Computed values

C11b WSi2 with Co substituted on Si sites at the (114)[1-10] symmetric tilt grain boundary, Γ = 1/0.82 atoms/nm² by r²SCAN (remark: not checked against measurements; may not be fully relaxed; the fracture surfaces are metastable) => Rice-Wang change in the work of separation per solute atom (negative if embrittling) (solute at its most stable site on either fracture surface) 1.64 eV, change in the work of separation per area (solute at its most stable site on either fracture surface) 0.32 J/m², free-surface segregation energy from a substitutional site in bulk WSi2 (negative if bound) (solute at its most stable site on either fracture surface) -0.63 eV
wurtzite AlN (P63mc), Zn on Al's site next to Zr on Al's site, charge +1, spin 1/2, about Cs symmetry, nucleus: Al with 4 N at 1.87 to 1.90 Å, 1.9 Å from the atom with the most spin, mean of 2 alike by DD-PBE0 on HSE06 geometries (remark: the isotropic part lacks core polarization) => isotropic ²⁷Al hyperfine coupling a -23.8 MHz, axial ²⁷Al hyperfine coupling b (A∥ = a + 2b) 0.99 MHz